{"compound": "nickel nitride Ni8N", "space_group": "Fm-3m, no. 225", "system": "(111) face, 12.3 Å film", "method": "HISS", "max. atomic spin moment ms [μB]": 0.964}
{"compound": "LuSi2NbO8", "space_group": "I-4, no. 82", "system": "point defect Va_O^{0} (site 1 of 2), 60-atom cell, from the pure elements", "method": "WC", "remark": "doubtful: it includes the strain energy of another functional's geometry", "E_form [eV]": 5.45}
{"compound": "MnFe4", "space_group": "I4/mmm", "method": "OFR2", "formation enthalpy [eV/atom]": 0.03}
{"compound": "Mo3Se3I", "space_group": "R-3, no. 148", "system": "point defect I_Mo^{0}, 28-atom cell", "method": "DFT (r2SCAN)", "density of states within about 0.4 eV of the Fermi energy [states/eV per atom]": 0.375}
{"compound": "calcium tin oxide Ca2SnO4", "space_group": "Pbam, no. 55", "system": "point defect Pb_Ca, 1 in 8", "method": "DFT (r2SCAN)", "energy of substitution [eV]": 4.89}
{"compound": "W2SnS4Se2", "system": "point defect Cl_Se (next to 1 Sn and 2 W) in a sheet, 25% Cl", "method": "DFT (r2SCAN)", "calculated ε(lowest unoccupied) − ε(highest occupied) [eV]": 0.000}
{"compound": "α-GeSe", "space_group": "Pnma, no. 62", "system": "point defect Sn_Se, 1 in 16", "method": "DFT (LDA)", "remark": "doubtful: it includes the strain energy of another functional's geometry", "energy of substitution [eV]": 1.67}
{"compound": "intermetallic Ir4Pt5", "space_group": "I4/mmm, no. 139", "system": "(100) face, 12.4 Å film", "method": "DFT (PBEsol)", "workfunction [eV]": 5.21}
{"compound": "Ca4La3YIr4Zn4", "space_group": "C2, no. 5", "method": "r2SCAN+SOC", "calculated band gap Eg [eV]": 0.00}
{"compound": "intermetallic LaHfRh2", "space_group": "P4/mmm, no. 123", "method": "DFT (r2SCAN)", "volume per atom [Å3/atom]": 19.8}
{"compound": "tantalum niobium molybdenum silicide TaNb2Mo2Si10", "space_group": "Fmmm, no. 69", "method": "DFT (PBEsol)", "density of states within about 0.4 eV of the Fermi energy [states/eV per atom]": 0.282}
{"compound": "D03 Fe3Si", "system": "point defect Cu_Si, 25% Cu", "method": "DFT (PBEsol)", "density of states within about 0.4 eV of the Fermi energy [states/eV per atom]": 0.963, "spin polarisation near the Fermi level [%]": -2.70, "total spin magnetic moment of the cell [μB]": 21.75, "max. atomic spin moment ms [μB]": 2.477}